Relaxed structures from a DFT study of S on Si's site near the interface of pseudomorphic Si0.75Ge0.25 on Si(001)

They can include metastable forms and reference structures, such as a clean host or a free molecule. Learned potentials proposed many of the starting structures, and made any amorphous part.

A periodic cell (Ge30SSi209, charge +1, net moment 1 μB), relaxed in r2SCAN:
240
Lattice="12.174 0 0 0 12.174 0 0 0 32.9198" pbc="T T T"
Si 7.919 0.6 0.691
Si 11.567 1.855 0.694
Si 3.042 3.033 0.712
Si 6.684 4.287 0.692
Ge 10.348 5.479 0.716
Si 1.833 6.686 0.71
Si 5.473 7.926 0.709
Ge 9.125 9.136 0.716
Ge 0.632 10.31 0.692
Si 4.274 11.564 0.716
Ge 0.02 0.028 2.087
Si 3.667 1.216 2.079
Ge 7.317 2.446 2.084
Si 10.976 3.638 2.104
Si 2.415 4.852 2.062
Si 6.113 6.11 2.058
Si 9.759 7.313 2.122
Si 1.238 8.483 2.108
Si 4.865 9.739 2.09
Si 8.48 10.98 2.09
Ge 4.257 5.498 3.438
Si 7.92 6.712 3.439
Si 1.873 0.61 3.464
Si 5.477 1.799 3.46
Si 9.172 3.035 3.474
Si 0.612 4.277 3.458
Si 11.591 7.9 3.477
Si 3.047 9.137 3.467
Si 6.68 10.354 3.464
Ge 10.315 11.572 3.496
Si 6.098 0.006 4.839
Si 3.622 7.321 4.84
Si 7.31 8.519 4.794
Si 10.987 9.717 4.831
Si 2.474 10.977 4.825
Si 9.735 1.252 4.888
Ge 1.226 2.436 4.861
Ge 4.881 3.629 4.874
Ge 8.544 4.881 4.853
Si 0.016 6.081 4.854
Si 7.902 0.65 6.213
Si 10.398 5.467 6.249
Si 1.833 6.686 6.223
Ge 5.491 7.887 6.202
Ge 9.153 9.082 6.205
Ge 0.632 10.375 6.229
Si 4.269 11.618 6.199
Si 11.556 1.826 6.261
Si 3.043 3.052 6.279
Si 6.719 4.255 6.259
Si 3.668 1.23 7.618
Si 7.318 2.443 7.616
Si 10.985 3.65 7.625
Si 2.443 4.881 7.62
Si 6.096 6.057 7.619
Si 9.746 7.249 7.621
Si 1.221 8.502 7.582
Ge 4.895 9.789 7.593
Ge 8.56 10.99 7.598
Si 0.017 0.04 7.65
Si 1.853 0.644 9.001
Si 5.488 1.856 8.976
Si 9.157 3.024 8.973
Si 0.633 4.269 9.001
Si 4.276 5.449 8.981
Si 7.921 6.653 8.967
Ge 11.58 7.912 9.014
Ge 3.017 9.151 8.994
Si 6.73 10.376 8.975
Si 10.389 11.578 9.02
Si 8.527 4.839 10.322
Ge 7.341 8.528 10.341
Ge 6.129 0.029 10.37
Si 9.743 1.215 10.363
Si 1.267 2.474 10.378
Si 4.885 3.653 10.373
Si 0.053 6.064 10.401
Ge 3.679 7.274 10.396
Si 10.962 9.763 10.407
Si 2.387 10.989 10.372
Ge 11.6 1.795 11.746
Si 6.734 4.238 11.706
Ge 10.333 5.511 11.734
Si 5.523 7.908 11.75
Si 7.958 0.631 11.783
Si 3.084 3.061 11.783
Si 1.849 6.688 11.811
Si 9.143 9.166 11.773
Si 0.614 10.347 11.763
Ge 4.233 11.575 11.754
Si 6.316 6.128 12.974
Si 3.607 1.225 13.148
Si 7.332 2.462 13.119
Si 9.711 7.343 13.13
Si 1.237 8.53 13.124
Si 8.532 10.975 13.148
Ge 10.952 3.655 13.167
Si 2.381 4.843 13.176
Ge 4.896 9.709 13.175
Si 0.008 12.13 13.162
Si 1.828 0.545 14.519
Ge 5.463 1.863 14.502
Si 9.092 3.074 14.54
Si 7.932 6.721 14.528
Ge 11.558 7.948 14.509
Si 3.032 9.075 14.527
Si 6.728 10.382 14.545
Si 10.35 11.554 14.518
Si 0.614 4.235 14.565
S 4.125 5.439 14.655
Si 6.068 0.004 15.924
Ge 9.706 1.217 15.909
Ge 1.206 2.378 15.929
Si 8.499 4.892 15.9
Ge 12.156 6.07 15.936
Si 7.302 8.536 15.893
Si 10.935 9.767 15.923
Si 2.432 10.907 15.908
Si 4.816 3.644 15.98
Si 3.585 7.294 15.975
Si 7.867 0.598 17.301
Si 11.531 1.815 17.326
Si 3.016 3.037 17.333
Si 6.675 4.304 17.267
Si 10.297 5.463 17.307
Si 1.802 6.677 17.346
Si 5.483 7.89 17.254
Si 9.116 9.129 17.278
Si 0.593 10.348 17.278
Si 4.241 11.551 17.267
Si 7.264 2.443 18.629
Si 9.72 7.308 18.649
Si 4.843 9.722 18.624
Si 8.498 10.946 18.649
Si 3.646 1.194 18.656
Si 10.929 3.649 18.664
Si 2.417 4.858 18.694
Si 6.072 6.096 18.661
Si 1.198 8.535 18.661
Si 12.158 12.161 18.659
Si 1.809 0.604 20.015
Si 5.462 1.823 20.013
Si 9.095 3.043 20.006
Si 0.578 4.256 20.031
Si 4.252 5.477 20.028
Si 7.901 6.7 20.018
Si 11.545 7.91 20.014
Si 3.031 9.129 20.011
Si 6.673 10.328 19.999
Si 10.326 11.554 20.011
Si 9.714 1.212 21.364
Si 1.2 2.428 21.379
Si 4.857 3.646 21.38
Si 8.503 4.868 21.374
Si 12.156 6.089 21.381
Si 3.638 7.306 21.379
Si 7.286 8.52 21.379
Si 10.938 9.735 21.376
Si 2.425 10.955 21.374
Si 6.073 12.162 21.363
Si 7.897 0.597 22.729
Si 11.542 1.821 22.729
Si 3.027 3.042 22.735
Si 6.683 4.256 22.738
Si 10.33 5.475 22.735
Si 1.812 6.696 22.737
Si 5.464 7.911 22.739
Si 9.114 9.127 22.738
Si 0.594 10.345 22.731
Si 4.25 11.565 22.732
Si 3.641 1.217 24.093
Si 7.294 2.426 24.091
Si 10.944 3.649 24.093
Si 2.422 4.869 24.095
Si 6.075 6.084 24.097
Si 9.725 7.301 24.096
Si 1.205 8.523 24.096
Si 4.859 9.74 24.095
Si 8.511 10.953 24.098
Si 12.159 12.172 24.091
Si 1.813 0.61 25.45
Si 5.468 1.823 25.453
Si 9.119 3.036 25.453
Si 0.597 4.26 25.453
Si 4.25 5.476 25.454
Si 7.903 6.691 25.456
Si 11.553 7.911 25.455
Si 3.033 9.132 25.453
Si 6.685 10.345 25.456
Si 10.338 11.563 25.456
Si 9.733 1.216 26.818
Si 1.211 2.436 26.814
Si 4.863 3.65 26.812
Si 8.512 4.862 26.814
Si 12.165 6.086 26.815
Si 3.644 7.305 26.81
Si 7.299 8.519 26.814
Si 10.95 9.738 26.816
Si 2.427 10.96 26.812
Si 6.078 12.172 26.815
Si 7.904 0.607 28.175
Si 11.562 1.828 28.177
Si 3.04 3.044 28.173
Si 6.686 4.256 28.175
Si 10.339 5.472 28.173
Si 1.821 6.697 28.172
Si 5.472 7.909 28.169
Si 9.124 9.13 28.175
Si 0.605 10.348 28.172
Si 4.252 11.566 28.175
Si 0.003 0.001 29.533
Si 3.65 1.221 29.538
Si 7.297 2.431 29.538
Si 10.954 3.653 29.542
Si 2.435 4.873 29.531
Si 6.077 6.084 29.532
Si 9.731 7.3 29.529
Si 1.219 8.525 29.532
Si 4.869 9.736 29.526
Si 8.519 10.959 29.536
Si 1.827 0.609 30.897
Si 5.473 1.827 30.905
Si 9.124 3.04 30.896
Si 0.615 4.265 30.894
Si 4.255 5.48 30.901
Si 7.901 6.696 30.887
Si 11.562 7.908 30.88
Si 3.052 9.125 30.892
Si 6.69 10.349 30.891
Si 10.35 11.573 30.889
Si 8.498 4.868 32.242
Si 0.022 6.099 32.248
Si 7.278 8.516 32.246
Si 10.955 9.736 32.224
Si 2.475 10.961 32.243
Si 9.745 1.219 32.262
Si 1.222 2.438 32.257
Si 4.86 3.655 32.266
Si 3.652 7.305 32.269
Si 6.089 12.171 32.261

A periodic cell (Ge30SSi209, charge +1, net moment 1 μB), relaxed in r2SCAN:
240
Lattice="12.174 0 0 0 12.174 0 0 0 32.9198" pbc="T T T"
Si 7.911 0.597 0.689
Si 11.56 1.852 0.696
Si 3.034 3.031 0.713
Si 6.676 4.284 0.691
Ge 10.339 5.471 0.716
Si 1.826 6.683 0.711
Si 5.466 7.924 0.707
Ge 9.118 9.133 0.715
Ge 0.625 10.308 0.693
Si 4.264 11.565 0.717
Ge 0.006 0.023 2.089
Si 3.652 1.214 2.084
Ge 7.302 2.44 2.083
Si 10.96 3.629 2.108
Si 2.4 4.848 2.064
Si 6.098 6.106 2.055
Si 9.743 7.304 2.117
Si 1.223 8.478 2.109
Si 4.849 9.737 2.086
Si 8.467 10.975 2.088
Ge 4.241 5.494 3.438
Si 7.902 6.707 3.436
Si 1.855 0.608 3.47
Si 5.463 1.795 3.462
Si 9.152 3.023 3.478
Si 0.594 4.272 3.462
Si 11.571 7.888 3.473
Si 3.033 9.134 3.465
Si 6.662 10.352 3.458
Ge 10.299 11.564 3.496
Si 6.08 -0.001 4.84
Si 3.601 7.316 4.839
Si 7.281 8.514 4.785
Si 10.96 9.702 4.823
Si 2.457 10.97 4.824
Si 9.708 1.236 4.895
Ge 1.196 2.432 4.872
Ge 4.859 3.623 4.875
Ge 8.52 4.873 4.85
Si 12.166 6.073 4.857
Si 7.877 0.631 6.23
Si 10.366 5.461 6.249
Si 1.811 6.68 6.222
Ge 5.468 7.88 6.201
Ge 9.116 9.078 6.194
Ge 0.606 10.357 6.212
Si 4.253 11.611 6.2
Si 11.518 1.822 6.272
Si 3.02 3.045 6.28
Si 6.696 4.248 6.26
Si 12.154 0.012 7.628
Si 3.644 1.22 7.616
Si 7.293 2.436 7.619
Si 10.936 3.65 7.641
Si 2.414 4.872 7.618
Si 6.066 6.048 7.62
Si 9.697 7.248 7.606
Si 1.193 8.495 7.578
Ge 4.871 9.779 7.596
Ge 8.522 10.96 7.621
Si 1.814 0.608 8.966
Si 5.467 1.847 8.976
Si 9.103 3.032 9.009
Si 0.597 4.261 8.992
Si 4.248 5.44 8.982
Si 7.886 6.644 8.974
Ge 11.526 7.919 8.98
Ge 2.994 9.143 8.992
Si 6.691 10.338 9.011
Si 10.362 11.569 9.021
Si 1.226 2.429 10.327
Ge 6.11 0.022 10.373
Si 9.722 1.208 10.365
Si 4.85 3.64 10.372
Si 8.461 4.854 10.371
Si 12.164 6.079 10.354
Ge 3.641 7.263 10.396
Ge 7.301 8.481 10.395
Si 10.941 9.756 10.406
Si 2.366 10.981 10.368
Ge 11.583 1.789 11.739
Si 3.021 3.014 11.712
Ge 10.31 5.505 11.735
Si 1.768 6.69 11.746
Si 7.943 0.624 11.782
Si 6.651 4.244 11.774
Si 5.457 7.87 11.814
Si 9.128 9.159 11.781
Si 0.599 10.336 11.765
Ge 4.212 11.582 11.753
Si 2.233 4.79 12.964
Si 3.594 1.24 13.14
Si 7.323 2.449 13.128
Si 9.702 7.338 13.135
Si 1.231 8.515 13.118
Ge 10.937 3.648 13.165
Si 6.157 6.088 13.181
Ge 4.885 9.73 13.181
Si 8.531 10.976 13.153
Si 0.006 12.129 13.158
Si 1.83 0.548 14.513
Ge 5.461 1.862 14.502
Si 9.086 3.07 14.541
Si 0.623 4.236 14.518
Ge 11.556 7.944 14.514
Si 3.035 9.075 14.527
Si 10.355 11.557 14.518
Si 7.935 6.724 14.567
Si 6.731 10.387 14.551
S 4.397 5.524 14.656
Si 6.084 0.014 15.928
Ge 9.729 1.224 15.911
Ge 1.239 2.403 15.907
Si 8.546 4.893 15.916
Ge 0.034 6.066 15.917
Si 7.336 8.562 15.915
Si 10.958 9.774 15.923
Si 2.448 10.915 15.904
Si 4.942 3.684 15.982
Si 3.715 7.338 15.975
Si 7.892 0.606 17.305
Si 11.569 1.83 17.314
Si 3.072 3.084 17.286
Si 6.753 4.302 17.315
Si 10.354 5.471 17.304
Si 1.882 6.675 17.298
Si 5.542 7.939 17.303
Si 9.153 9.144 17.29
Si 0.619 10.356 17.274
Si 4.262 11.561 17.268
Si 3.684 1.23 18.627
Si 9.758 7.312 18.647
Si 1.252 8.532 18.63
Si 0.015 0.001 18.652
Si 7.318 2.441 18.66
Si 10.966 3.654 18.665
Si 2.459 4.872 18.68
Si 6.114 6.109 18.675
Si 4.883 9.758 18.654
Si 8.528 10.96 18.657
Si 1.846 0.628 19.995
Si 5.492 1.834 20.014
Si 9.144 3.046 20.024
Si 0.618 4.266 20.022
Si 4.285 5.489 20.028
Si 7.942 6.71 20.027
Si 11.594 7.912 19.997
Si 3.061 9.14 20.01
Si 6.71 10.353 20.021
Si 10.361 11.568 20.012
Si 6.101 0.008 21.375
Si 9.752 1.217 21.377
Si 1.232 2.439 21.374
Si 4.884 3.656 21.381
Si 8.536 4.874 21.38
Si 0.015 6.096 21.375
Si 3.665 7.316 21.378
Si 7.318 8.53 21.383
Si 10.976 9.739 21.363
Si 2.453 10.973 21.363
Si 7.926 0.611 22.736
Si 11.578 1.83 22.734
Si 3.054 3.05 22.735
Si 6.71 4.264 22.739
Si 10.363 5.484 22.735
Si 1.838 6.704 22.736
Si 5.491 7.919 22.739
Si 9.15 9.135 22.733
Si 0.623 10.358 22.724
Si 4.273 11.573 22.732
Si 0.009 0.004 24.093
Si 3.661 1.223 24.094
Si 7.316 2.436 24.097
Si 10.968 3.656 24.095
Si 2.443 4.875 24.095
Si 6.096 6.09 24.097
Si 9.75 7.308 24.095
Si 1.227 8.533 24.091
Si 4.879 9.746 24.094
Si 8.535 10.959 24.095
Si 1.834 0.614 25.453
Si 5.487 1.828 25.453
Si 9.141 3.045 25.455
Si 0.617 4.266 25.455
Si 4.269 5.481 25.454
Si 7.923 6.697 25.455
Si 11.575 7.92 25.453
Si 3.052 9.137 25.452
Si 6.705 10.35 25.453
Si 10.358 11.57 25.456
Si 6.091 0.001 26.814
Si 9.746 1.221 26.819
Si 1.223 2.439 26.815
Si 4.875 3.653 26.813
Si 8.526 4.869 26.815
Si 0.005 6.092 26.815
Si 3.656 7.308 26.81
Si 7.311 8.523 26.813
Si 10.963 9.742 26.816
Si 2.441 10.962 26.813
Si 7.915 0.61 28.174
Si 11.572 1.832 28.178
Si 3.05 3.046 28.174
Si 6.697 4.259 28.175
Si 10.35 5.477 28.173
Si 1.832 6.7 28.172
Si 5.483 7.912 28.168
Si 9.135 9.134 28.175
Si 0.615 10.351 28.173
Si 4.264 11.568 28.175
Si 0.006 0.002 29.533
Si 3.654 1.221 29.537
Si 7.3 2.432 29.537
Si 10.958 3.655 29.542
Si 2.438 4.873 29.532
Si 6.08 6.084 29.531
Si 9.735 7.302 29.53
Si 1.222 8.525 29.534
Si 4.873 9.735 29.527
Si 8.522 10.96 29.536
Si 1.828 0.61 30.897
Si 5.475 1.827 30.905
Si 9.125 3.039 30.895
Si 0.617 4.265 30.895
Si 4.256 5.48 30.901
Si 7.903 6.696 30.887
Si 11.564 7.908 30.882
Si 3.054 9.126 30.892
Si 6.691 10.349 30.892
Si 10.352 11.573 30.889
Si 8.492 4.864 32.24
Si 0.016 6.095 32.249
Si 7.273 8.514 32.245
Si 10.951 9.734 32.224
Si 2.469 10.96 32.243
Si 9.74 1.217 32.262
Si 1.217 2.436 32.258
Si 4.854 3.652 32.266
Si 3.647 7.303 32.269
Si 6.083 12.17 32.261

A periodic cell (Ge30SSi209), relaxed in r2SCAN:
240
Lattice="12.174 0 0 0 12.174 0 0 0 32.9198" pbc="T T T"
Si 7.915 0.599 0.689
Si 11.563 1.855 0.695
Si 3.038 3.033 0.712
Si 6.68 4.287 0.692
Ge 10.344 5.475 0.715
Si 1.829 6.685 0.71
Si 5.47 7.926 0.708
Ge 9.122 9.135 0.715
Ge 0.629 10.309 0.693
Si 4.27 11.565 0.716
Ge 0.014 0.026 2.088
Si 3.66 1.215 2.081
Ge 7.31 2.443 2.084
Si 10.968 3.634 2.107
Si 2.407 4.85 2.063
Si 6.106 6.108 2.057
Si 9.751 7.308 2.12
Si 1.23 8.48 2.109
Si 4.857 9.738 2.088
Si 8.473 10.978 2.088
Ge 4.25 5.496 3.44
Si 7.912 6.709 3.438
Si 1.865 0.609 3.467
Si 5.471 1.797 3.462
Si 9.163 3.029 3.478
Si 0.603 4.274 3.461
Si 11.581 7.893 3.476
Si 3.04 9.134 3.467
Si 6.672 10.352 3.462
Ge 10.308 11.568 3.496
Si 6.09 0.002 4.84
Si 3.612 7.317 4.841
Si 7.296 8.515 4.792
Si 10.972 9.708 4.826
Si 2.465 10.972 4.824
Si 9.723 1.242 4.892
Ge 1.213 2.433 4.867
Ge 4.871 3.625 4.876
Ge 8.532 4.877 4.854
Si 0.004 6.076 4.857
Si 7.892 0.638 6.222
Si 1.823 6.681 6.225
Ge 5.48 7.882 6.204
Ge 9.136 9.078 6.202
Ge 0.618 10.364 6.22
Si 4.261 11.613 6.198
Si 11.54 1.823 6.267
Si 3.033 3.047 6.282
Si 6.708 4.25 6.263
Si 10.382 5.463 6.252
Si 0.001 0.022 7.639
Si 3.657 1.221 7.615
Si 7.309 2.436 7.617
Si 10.964 3.647 7.634
Si 2.431 4.875 7.622
Si 6.081 6.051 7.625
Si 9.722 7.248 7.619
Si 1.206 8.496 7.58
Ge 4.883 9.784 7.594
Ge 8.54 10.973 7.613
Si 1.835 0.624 8.982
Si 5.481 1.846 8.972
Si 9.133 3.026 8.99
Si 0.617 4.264 9.001
Si 4.263 5.443 8.987
Si 7.904 6.647 8.976
Ge 11.556 7.911 9.003
Ge 3.004 9.146 8.991
Si 6.709 10.352 8.996
Si 10.377 11.572 9.022
Si 8.497 4.842 10.349
Ge 6.119 0.023 10.374
Si 9.737 1.211 10.365
Si 1.253 2.449 10.354
Si 4.873 3.636 10.371
Si 0.026 6.069 10.388
Ge 3.656 7.273 10.399
Ge 7.313 8.499 10.377
Si 10.949 9.757 10.409
Si 2.376 10.982 10.371
Ge 11.596 1.796 11.745
Si 3.057 3.039 11.747
Si 6.697 4.236 11.736
Ge 10.321 5.507 11.74
Si 7.955 0.624 11.781
Si 1.812 6.684 11.784
Si 5.486 7.876 11.791
Si 9.131 9.158 11.78
Si 0.605 10.34 11.766
Ge 4.222 11.573 11.756
Si 3.607 1.232 13.14
Si 7.334 2.451 13.121
Si 2.372 4.828 13.072
Si 6.184 6.07 13.08
Si 9.682 7.333 13.14
Si 1.234 8.523 13.122
Ge 10.97 3.66 13.174
Ge 4.88 9.711 13.18
Si 8.529 10.97 13.152
Si 0.009 12.133 13.161
Si 1.827 0.567 14.515
Ge 5.474 1.844 14.502
Si 9.098 3.077 14.538
Si 0.659 4.257 14.535
S 4.27 5.472 14.528
Si 7.896 6.704 14.54
Ge 11.548 7.941 14.511
Si 3.02 9.094 14.541
Si 6.729 10.367 14.546
Si 10.352 11.556 14.518
Ge 9.716 1.224 15.907
Ge 1.225 2.409 15.919
Si 8.518 4.893 15.909
Ge 0.015 6.072 15.931
Si 7.311 8.533 15.907
Si 10.944 9.771 15.922
Si 2.434 10.93 15.898
Si 6.079 12.169 15.918
Si 4.894 3.636 15.969
Si 3.622 7.376 16.007
Si 7.875 0.605 17.299
Si 11.552 1.83 17.315
Si 3.058 3.068 17.296
Si 6.706 4.298 17.281
Si 10.325 5.472 17.301
Si 1.839 6.698 17.328
Si 5.496 7.927 17.279
Si 9.128 9.136 17.279
Si 0.606 10.356 17.273
Si 4.25 11.561 17.264
Si 3.662 1.221 18.634
Si 7.29 2.449 18.639
Si 9.736 7.313 18.647
Si 4.867 9.747 18.639
Si 8.51 10.956 18.65
Si 10.946 3.657 18.663
Si 2.435 4.871 18.671
Si 6.091 6.107 18.651
Si 1.213 8.538 18.651
Si -0.001 12.173 18.652
Si 1.828 0.62 20.004
Si 5.475 1.835 20.008
Si 9.118 3.046 20.014
Si 0.601 4.267 20.02
Si 4.266 5.488 20.016
Si 7.915 6.708 20.015
Si 11.56 7.922 20.012
Si 3.043 9.139 20.005
Si 6.69 10.352 20.015
Si 10.341 11.566 20.008
Si 6.088 0.01 21.37
Si 9.735 1.219 21.369
Si 1.214 2.439 21.372
Si 4.868 3.659 21.373
Si 8.518 4.876 21.372
Si 12.17 6.097 21.373
Si 3.65 7.314 21.372
Si 7.3 8.529 21.377
Si 10.947 9.745 21.373
Si 2.436 10.966 21.366
Si 7.911 0.613 22.732
Si 11.561 1.829 22.729
Si 3.039 3.052 22.73
Si 6.694 4.266 22.733
Si 10.345 5.484 22.73
Si 1.824 6.704 22.73
Si 5.475 7.919 22.734
Si 9.125 9.137 22.736
Si 0.606 10.354 22.724
Si 4.26 11.574 22.728
Si 12.171 0.004 24.09
Si 3.65 1.225 24.09
Si 7.305 2.439 24.093
Si 10.954 3.657 24.091
Si 2.43 4.877 24.091
Si 6.084 6.092 24.093
Si 9.736 7.309 24.093
Si 1.214 8.53 24.09
Si 4.867 9.747 24.09
Si 8.517 10.963 24.096
Si 3.041 9.138 25.449
Si 1.823 0.615 25.45
Si 5.476 1.83 25.45
Si 9.13 3.047 25.454
Si 0.606 4.267 25.452
Si 4.258 5.482 25.45
Si 7.912 6.698 25.453
Si 11.562 7.918 25.452
Si 6.691 10.353 25.454
Si 10.346 11.571 25.454
Si 6.082 0.004 26.813
Si 9.739 1.222 26.816
Si 1.216 2.441 26.812
Si 4.867 3.655 26.81
Si 8.518 4.87 26.813
Si 12.17 6.092 26.813
Si 3.649 7.31 26.807
Si 7.303 8.525 26.811
Si 10.955 9.744 26.813
Si 2.433 10.964 26.811
Si 7.908 0.611 28.172
Si 11.566 1.833 28.175
Si 3.044 3.048 28.172
Si 6.691 4.26 28.173
Si 10.344 5.478 28.172
Si 1.826 6.702 28.169
Si 5.477 7.913 28.166
Si 9.129 9.135 28.172
Si 0.609 10.353 28.17
Si 4.256 11.57 28.175
Si 0.004 0.004 29.531
Si 3.65 1.224 29.537
Si 7.298 2.434 29.535
Si 10.955 3.656 29.541
Si 2.436 4.876 29.53
Si 6.078 6.087 29.53
Si 9.732 7.304 29.529
Si 1.22 8.528 29.531
Si 4.871 9.738 29.525
Si 8.52 10.962 29.535
Si 1.827 0.611 30.897
Si 5.473 1.829 30.904
Si 9.124 3.041 30.895
Si 0.615 4.267 30.894
Si 4.255 5.482 30.9
Si 7.902 6.698 30.886
Si 11.563 7.91 30.88
Si 3.052 9.127 30.891
Si 6.691 10.351 30.89
Si 10.351 11.575 30.889
Si 8.495 4.867 32.24
Si 0.019 6.098 32.247
Si 7.275 8.517 32.245
Si 10.953 9.737 32.224
Si 2.472 10.961 32.243
Si 9.742 1.219 32.261
Si 1.219 2.439 32.257
Si 4.856 3.655 32.266
Si 3.649 7.305 32.268
Si 6.086 12.172 32.26
